DFT results

| crystal | space group | theory | formation energy [eV/atom] |
|---|---|---|---|
| cesium chromium fluoride CsCr<sub>2</sub>F<sub>6</sub> | Imma | HSE | -2.99 |